Compound  Case  Method  Remark  Switching barrier [meV per 8-atom cell]
NbOI<sub>2</sub>-structured NbOI<sub>2</sub> in the monolayer limit  at +2% strain along the halogen-bridged axis with the other axis held, uniform polarization reversal at fixed lattice  PBEsol  not checked against measurements  0.17